DFT results

With transition-state theory on HSE06-D3(BJ)//r2SCAN+rVV10, we obtain for the reaction [C2H3O2]* + Ru(C6H6)(chd) → [C2H3O2]Ru(C6H6)* + chd (Ru(C6H6)(chd) = (benzene)(1,3-cyclohexadiene)ruthenium) at a full inhibitor layer of acetic acid (bound by AcOH + OH* → C2H3O2* + H2O; 3.4 per nm²) on amorphous SiO2 with 4.1 OH per nm² (1.45 nm² cell, gas at 10 Pa) (remark: not checked against measurements; from a constrained structure, not a true saddle; one patch of a glass that a learned potential made; the products lie above the transition state; the slab has a lower form; with estimated vibrations) a log10(net TOF / s⁻¹) at 150 °C, without competing reactions of -30.8, a log10(net TOF / s⁻¹) at 250 °C, without competing reactions of -25.2 and a log10(net TOF / s⁻¹) at 350 °C, without competing reactions of -21.4.